Calculated properties

r2SCAN run on Hf3CN in R3m, (0001) facet finished: specific surface energy = 2.3 J m⁻²
r2SCAN run on Tl10Sr12O17 in C2/m, (20-1) surface finished: specific surface energy = 0.1 J m⁻²
r2SCAN run on Sc8Se3S4 in C2/m, (20-1) facet finished: specific surface energy = 0.6 J m⁻²
r2SCAN run on zinc-blende AlAs in F-43m, (110) surface finished: specific surface energy = 0.9 J m⁻²
r2SCAN run on CuMgSiPN4 in I-4, (123) facet (remark: may be polar) finished: specific surface energy = 2.3 J m⁻²
r2SCAN+rVV10 run on Be2SeS in I-42d, (110) facet finished: specific surface energy = 0.8 J m⁻²
r2SCAN+U run on Na2Ca6Mn8H3Si15BO45 in P1, (010) facet finished: specific surface energy = 0.8 J m⁻²
r2SCAN+rVV10 run on Y3Ge4 in Cmcm, (114) facet finished: specific surface energy = 1.2 J m⁻²